Simulation summary

## AgBO2 (C2/m)
HSE12s results
remark: without LO-TO splitting
highest zone-center phonon frequency: 1286 cm⁻¹